First-principles data

PBE+D3(BJ) gives LuScO2Cl2 [P4mm] a ρ_calc of 5.586 g/cm3, an average nearest-neighbor distance ⟨dNN⟩ of 2.383 Å, an a-axis lattice constant of 3.639 Å, a c lattice constant of 7.247 Å and an average distance from the Cl site to its first coordination shell of 3.204 Å.
TPSS predicts that C16 Zr₂Ni [I4/mcm, no. 140] (+0.8% (001) biaxial strain) has an electronic DOS in a window of about ±0.2 eV centered on the Fermi energy of 1.104 states/eV per atom.